{"compound": "TaN", "space_group": "P-62m", "system": "Al migration by the vacancy mechanism, on Ta's site, paired with a vacancy of Ta", "method": "RPBE on r2SCAN geometries", "remark": "the same calculation in r2SCAN missed its lab check; may not be converged with the cell's size", "extrinsic diffusion activation energy (fixed vacancy concentration) [eV]": 3.79}
{"compound": "zinc-blende aluminum arsenide", "space_group": "F-43m, #216", "system": "nearest-neighbor O_As–O_As pair, charge +2, C2v symmetry, local vibrational mode: the 2nd highest of 10 found about its light atoms, shared by the defect's O and O", "method": "r2SCAN", "remark": "further local modes may be missing", "mode frequency (harmonic) [cm-1]": 472, "harmonic vibrational frequency (64-site supercell, single k-point) [cm-1]": 474, "harmonic vibrational wavenumber after ¹⁶O → ¹⁸O substitution of both defect O atoms [cm-1]": 455}